[DFT (r2SCAN)] Hg₈SeTe₇ (space group #25), (001) plane strained biaxially by +2.4%, remaining dimensions unchanged: mean distance to the nearest neighbour = 2.851 Å, shortest distance from Te to its first shell of neighbours = 2.870 Å, longest distance from Te to its first shell of neighbours = 2.909 Å
[DFT (r2SCAN)] ScAuHg (space group #123), in the ScAuAg lattice: mean distance to the nearest neighbour = 2.880 Å, mean distance from the Hg site to its 10 nearest neighbours = 2.925 Å